Computed values

[r²SCAN] monoclinic ordered In0.6Al0.4P0.8As0.2 (space group C2), (100) facet, 18.2 Å thick film: CBM depth below vacuum = 3.93 eV